Computed values

[r2SCAN-D4/SMD//B3LYP-D4] aqueous-phase reaction between SiHF(SiH₃)₂ and H₂O forming SiHF(OH)(SiH₃) and SiH₄, undissociated molecules at 1 mol/L in pure water, no explicit solvent (remark: checked against only a few measurements): Gibbs energy of reaction at 25 °C = -105.7 kJ/mol
[r2SCAN-D4/SMD//B3LYP-D4] step Si(CH₃)₃(OSi(OH)₃) + H₂O → Si(OH)(CH₃)₃ + Si(OH)₄ in aqueous medium, undissociated molecules at 1 mol/L in pure water, no explicit solvent (remark: checked against only a few measurements): Gibbs energy of reaction at 25 °C = 4.5 kJ/mol
[LC-ωPBE-D3(BJ)/SMD//B3LYP-D4] H₂O₂ + Sn(OH)₂(CH₃)(OSn(OH)₃) → Sn(OH)₃(OOH) + Sn(OH)₃(CH₃) (in water), undissociated molecules at 1 mol/L in pure water, no explicit solvent (remark: checked against only a few measurements): Gibbs energy of reaction at 25 °C = 16.1 kJ/mol
[DLPNO-CCSD(T)/CBS//B3LYP-D4 plus ωB97M-V/SMD solvation] conversion of H₃PO₄ and Ge(OH)₃(NHGeH₃) to P(O)(OH)₂(OGe(OH)₃) and GeH₃(NH₂) in aqueous medium, undissociated molecules at 1 mol/L in pure water, no explicit solvent (remark: checked against only a few measurements): Gibbs energy of reaction at 25 °C = -6.6 kJ/mol